DFT results

Compound & Space group & Method & MLFF-relaxed volume [Å³ per atom] & MLIP formation energy of the MLIP-relaxed structure [eV/atom] & ML-potential energy above competing phases at the potential's own optimised structure [meV atom⁻¹] \\
\hline
PtLu₂CS₂ & Immm & a learned potential, which relaxed it where DFT didn't & 17.09 & -1.263 & 394 \\
BiLaO₂Te₄ & Amm2 & a learned potential, which relaxed it where DFT didn't & 25.64 & -1.198 & 183 \\
RhSr₂Na & R3̄m & a learned potential, which relaxed it where DFT didn't & 38.43 & 0.010 & 138 \\
WTi₂Ge₂ & P4/mbm & a learned potential, which relaxed it where DFT didn't & 15.38 & -0.480 & 13 \\
LiTi3Rh2In3 & P-62m & a learned potential, which relaxed it where DFT didn't & 16.49 & -0.423 & 87 \\
Ga₂Mg & Fd3̄m & a learned potential, which relaxed it where DFT didn't & 18.96 & -0.049 & 77 \\
Tl₂Te₃ (dithallium tritelluride) & I4/mmm & a learned potential, which relaxed it where DFT didn't & 32.40 & -0.088 & 94 \\
LaY2Pd & P4/mmm & a learned potential, which relaxed it where DFT didn't & 27.66 & -0.430 & 49 \\
Bi3Ni2Se3 & P63/mmc & a learned potential, which relaxed it where DFT didn't & 22.24 & -0.174 & 120 \\
TiLaN₂ & P4/nmm & a learned potential, which relaxed it where DFT didn't & 14.22 & -1.514 & 107 \\
Sc₂Li₂P₃ & R3̄m & a learned potential, which relaxed it where DFT didn't & 17.33 & -1.132 & 120 \\
SrTe₂I & Cmcm & a learned potential, which relaxed it where DFT didn't & 33.20 & -1.211 & 34 \\